1. Tl2WO4 (space group C2): r2SCAN+rVV10 net moment 0.00 μB per atom
2. N$_{21}$Y$_{17}$Zr$_2$ (space group #47): DFT (r2SCAN) net moment 0.00 μB per atom